r2SCAN+SOC run on tetragonal Pd3PtAu2Zn2 [No. 107] (remark: doubtful: it includes the strain energy of another functional's geometry) finished: Pd2AuZn–Pt2AuZn mixing energy (P4/mmm endmembers as reference) = -2.614 meV/atom